First-principles data

RPBE//rev-vdW-DF2 gives the surface reaction CCHCC_ads → CHC_ads + C2_ads over Ir(100) (remark: not checked against measurements) a surface reaction energy ΔE, each adsorbate in its own cell of 0.13 eV. rev-vdW-DF2//r²SCAN+rVV10 predicts that the etch step F(g) → F (on the site's own Si), with none of the surface's bonds parted (the first reaction of F• near the Si-Si back bond of (*Si)3SiBr) on Si(111):Br with one Br per top Si (1.15 nm² cell) (remark: not checked against measurements; its electronic state is in doubt) has a reaction energy from the separated reactants to the product of -2.98 eV. r²SCAN+rVV10//rev-vdW-DF2 predicts that CH$_3$CH$_2$I* → C$_2$H$_5$* + I* on Rh(111) precovered with 1.3 hfac nm⁻² (1.57 nm² cell, hfac: hexafluoroacetylacetonate) (remark: not checked against measurements; the slab's lower magnetic state isn't used) has a surface reaction energy ΔE, each adsorbate in its own cell of -1.40 eV. rev-vdW-DF2 gives *CHCCHCC → *CCCHCC + *H on the Al/Ru-terminated RuAl(110) facet (remark: not checked against measurements) a surface reaction energy ΔE, each adsorbate in its own cell of 0.27 eV.